Calculated properties

Ta4AlC3 in P63/mmc by OFR2 → C33 392 GPa, C44 180 GPa, C66 149 GPa
niobium in Im3̄m, cubic by OFR2 → C33 250 GPa, C44 18.6 GPa, C66 18.6 GPa [experiment: C44 = 28 GPa (bcc, single crystal, ultrasonic)]